Computed values

Formula  Symmetry  Theory  E$_{mix}$ (ref. Sr$_3$IrC$_3$P$_2$N and Sr$_3$RhC$_3$P$_2$N, both Pm) [meV per atom]
C$_6$IrN$_2$P$_4$RhSr$_6$  Pm  r2SCAN+rVV10  -6.462